Calculated properties

r2SCAN run on Zr4C2O in C2/m, no. 12 finished: V/N = 14.5 Å3/atom